At the DFT-PBEsol level, neutral Seᵢ in Y₄TeSe₂ (space group R3̄m, rhombohedral) (28-atom cell) shows a density of states within about 0.4 eV of the Fermi level of 0.474 states/eV per atom.
At the DFT (r2SCAN) level, Ni₃CoSc₄ (space group P4/mmm, tetragonal) (remark: doubtful) shows a lowest optical phonon at the zone centre (negative if imaginary) of 80.17 cm⁻¹.
According to MACE-MPA-0 (machine-learned potential), rock-salt InSe has a longitudinal speed of sound in a polycrystal of 3.038 km/s, a transverse speed of sound in a polycrystal of 1.633 km/s and an elastic Debye temperature of 182.1 K. As measured, InSe (hexagonal) has a Debye temperature of 190 K.
At the TM level, an atomically thin sheet of GaTaOCl₄ (space group C2, monoclinic) (2 layers) shows an ionization potential of 6.89 eV.
At the r2SCAN+rVV10 level, the (010) surface of orthorhombic NiGe (space group Pnma) (6.9 Å film) shows a work function of 4.70 eV.
According to DFT (r2SCAN), the (112̄0) facet of Cu₂MgSe₂ (space group R3̄m, rhombohedral) (11.7 Å film) has an electron affinity of 4.03 eV.
At the DFT (r2SCAN) level, Fe4As4TeSe3 (space group P1) (remark: doubtful) shows a hole mass (harmonic mean over directions) of 1.881 m_e.
At the r2SCAN+SOC level, Bi substituting for Sn (next to 2 Ge and 2 Sn) in Sn2GeSi (space group I212121) (1 in 16) (remark: doubtful: it includes the strain energy of another functional's geometry) shows a substitution energy of 0.72 eV.